r2SCAN run on beta-Ga₂O₃, C(O)-C(O) complex, net charge +2, at the O lattice position having 3 Ga atoms 1.84 to 1.94 Å away (remark: such values missed their lab check, which had only other elements) finished: initial-state ΔBE(Ga 2p) vs. defect-free crystal (single atom at r = 2.1 Å from defect center) = 1.24 eV, initial-state ΔBE(Ga 2p) vs. defect-free crystal (single atom at r = 2.5 Å from defect center) = 1.13 eV, Ga 2p binding energy shift from the defect-free crystal in the initial-state approximation, for one atom 2.7 Å from the defect centre (lower value of 2 site types at this distance) = 1.06 eV, Ga 2p BE shift vs. defect-free bulk in the initial-state approximation (single atom 2.7 Å from the defect centre, higher-valued of 2 environments at this distance) = 1.28 eV, Ga 2p binding energy shift from the defect-free crystal in the initial-state approximation, for one atom 3.4 Å from the defect centre (lower value of 2 site types at this distance) = 0.95 eV, Ga 2p BE shift vs. defect-free bulk in the initial-state approximation (single atom 3.4 Å from the defect centre, higher-valued of 2 environments at this distance) = 1.19 eV
r2SCAN run on hexagonal GaN, V(Ga) center, net charge -3 e (remark: such values missed their lab check, which had only other elements) finished: initial-state Ga 2p core-level shift (CLS) in binding energy vs. pristine bulk, mean over 12 atoms 3.1 Å from the defect centre = -1.41 eV
r2SCAN run on zinc-blende GaAs (F-43m), Si on As's site next to interstitial H, charge 0 (remark: such values missed their lab check, which had only other elements; one k-point can split like atoms by about 0.3 eV) finished: initial-state ΔBE(Ga 2p) vs. defect-free crystal (single atom at r = 2.5 Å from defect center) = 0.25 eV, initial-state ΔBE(Ga 2p) vs. defect-free crystal (single atom at r = 2.6 Å from defect center) = -0.44 eV, initial-state Ga 2p core-level shift (CLS) in binding energy vs. pristine bulk, mean over 2 atoms 2.7 Å from the defect centre = -0.44 eV
r2SCAN run on InGaZnO₄ (P2/m), Al(Ga) center, Ga/Zn row ordering, q = 0 (remark: such values missed their lab check, which had only other elements) finished: initial-state ΔBE(Ga 2p) vs. defect-free crystal (single atom at r = 3.1 Å from defect center) = 0.04 eV, initial-state Zn 2p core-level shift (CLS) in binding energy vs. pristine bulk, mean over 2 atoms 3.2 Å from the defect centre = 0.05 eV, initial-state Ga 2p core-level shift (CLS) in binding energy vs. pristine bulk, mean over 2 atoms 3.3 Å from the defect centre = 0.01 eV, initial-state Zn 2p core-level shift (CLS) in binding energy vs. pristine bulk, mean over 4 atoms 3.3 Å from the defect centre = 0.01 eV, initial-state ΔBE(In 3d) vs. defect-free crystal (single atom at r = 3.6 Å from defect center) = 0.00 eV